DFT results

CaC2 (calcium carbide) [I4/mmm, #139] by PBEsol+D3 (remark: doubtful: it includes the strain energy of another functional's geometry) → enthalpy of formation 0.08 eV per atom; vs measured: formation enthalpy = -59.8 kJ/mol (C11, 298 K)
Ti2Co intermetallic [I4/mmm, #139], uniaxial strain ∥ [110]: +2.4% by GGA-PBEsol (remark: doubtful) → magnetization M 0.08 Bohr magnetons per atom
BaSrCa2Bi2O [I4mm] by SevenNet-l3i5 (machine-learned potential) → lowest Γ-point phonon frequency excluding acoustic modes (imaginary reported as negative) 41.51 cm-1
BaCaCo2Si2 [P4mm] by MACE-MPA-0 (machine-learned potential) (remark: doubtful: it relaxed to a cell whose proportions differ from the given one's by over 8%; without LO-TO splitting) → top zone-centre optical mode 295 cm-1
Rb5AgO2Te [P4/mmm, #123], constrained to the Cs5AgO2Te lattice by MACE-MPA-0 (machine-learned potential) → C44 5.88 GPa, νH 0.213, longitudinal sound velocity vl (polycrystalline) 2.374 km/s, vt (polycrystal) 1.434 km/s, Debye temperature (elastic) 137.8 K
B2 plutonium monoselenide by GGA-PBEsol → magnetization M 2.95 Bohr magnetons per atom
AgAl3In2Se8 (silver aluminum indium selenide) [P-4, #81] by GGA-PBEsol → conduction-band effective mass 0.15 mₑ
VZnGa2 intermetallic [I-4m2, #119], +2.4% strain along [001], no Poisson relaxation by GGA-PBEsol → electronic DOS in a window of about ±0.2 eV centered on the Fermi energy 0.472 states/eV per atom, mean Fermi velocity ⟨vF⟩ 3.793 10⁵ m/s, E(ε) − E(0) 5.415 meV/atom, uniaxial stress σ (positive in tension) 5.116 GPa
Ta2WNbSe8 [P-6m2] by r2SCAN+D3(BJ) → electronic DOS in a window of about ±0.4 eV centered on the Fermi energy 0.517 states/eV per atom
Ti2FeCo intermetallic [P4/mmm, #123] by SevenNet-l3i5 (machine-learned potential) → bulk modulus B0 183 GPa
C16H14IN3Se2 [P1, #1] by rVV10 (remark: doubtful: the cell isn't fully relaxed) → V/N 11.6 Å³ per atom
C10H4Br2N4S4 [P21/c], at 2 GPa by HSE06+D3(BJ) → conduction-band effective mass 1.40 mₑ